Simulation summary

Task: estimate the r2SCAN+rVV10 result for an MFM capacitor at V = 0 (film: Pca21 Hf0.5Zr0.5O2 (001), both electrodes: TiN (111) with Ti termination) (8 cation planes thick, ordered alloy, rock-salt TiN strained to fit the film, abrupt single-domain model, polarization counted from cubic fluorite, with 1/2 O removed for each outermost cation at its top interface, polarized away from the top interface, at the interface that the polarization points toward) (remark: not checked against measurements; the film became distorted at an interface; the film reconstructed here).
Answer: areal density of Zr(film)–Ti(electrode) contacts 13.9 per nm², minimum d(Zr–Ti) across the interface (film Zr, electrode Ti) 2.88 angstrom and ⟨d⟩ of Zr(film)–Ti(electrode) contacts 3.37 angstrom